Calculated properties

## amorphous SiO2 with 4.1 OH per nm², AlCl3 adsorbed, 1.45 nm² cell
transition-state theory on optB88-vdW//r²SCAN+rVV10 results
remark: not checked against measurements; one patch of a glass that a learned potential made; the reference surface relaxed to a lower form; the slab has a lower form
Arrhenius activation energy of molecular desorption at 250 °C: 1.73 eV
log10(k_des/s⁻¹) for molecular desorption at 150 °C: -3.5
log10(k_des/s⁻¹) for molecular desorption at 250 °C: 0.5
log10(k_des/s⁻¹) for molecular desorption at 350 °C: 3.1
log10(k_des/s⁻¹) for molecular desorption at 450 °C: 5.0